{"compound": "Cr segregant at the Ta-terminated Cu(111)/WC-type TaN(0001) coincidence interface", "system": "ground-state solute site, one solute per 0.66 nm² of interface, lattice-matched at 4:3 surface cells with a 30° twist, TaN strained by -0.6% and -0.6%", "method": "r2SCAN", "remark": "an idealized interface, with no sites tried inside the TaN", "minimum Cr-Cu distance from the solute [Å]": 2.41, "minimum Cr-Ta distance from the solute [Å]": 2.56, "net Bader charge of the Cr solute [e]": 0.57, "atomic magnetic moment of the Cr solute, Hirshfeld partitioning [μ_B]": 3.11, "V_Voronoi of the Cr solute [Å³]": 13.1}